formula, symmetry, system, theory, result
CsCl-type CoSi, Pm3̄m, -1% [111] uniaxial strain, PBEsol+SOC, N(E) within ~0.2 eV of EF 0.900 states/eV per atom; largest single-site spin moment (m_max) 0.467 μ_B; largest single-atom μ_orb (magnitude) 0.012 μ_B
Al₂SnTe, I4̄2d, in the unit cell of Al₂SnSe, PBEsol, Debye temperature from elastic constants 246.3 K
BeCdHgSe₃, P3m1, "(0001) biaxial strain, ε = +0.5%", r2SCAN, cell volume per atom 25 Å³/atom
ordered Zn₀.₅Hg₀.₅S₀.₂₅Se₀.₇₅, R3m, -, r2SCAN, formation energy per atom -0.5 eV/atom